Computed values

We ran r2SCAN on WRu$_5$ (P-62m) and found that its mean atomic volume is 13.9 Å³/atom.

We ran r2SCAN on CsRbS (P42/mmc) and found that its mean atomic volume is 42.6 Å³/atom.

We ran PET-OMat-S (machine-learned potential) on Cd3ZnS4 (P-43m) and found that its mean atomic volume is 24.5 Å³/atom.

We ran HSEsol on Ca$_2$SF$_2$ (P-3m1) and found that its mean atomic volume is 16.8 Å³/atom.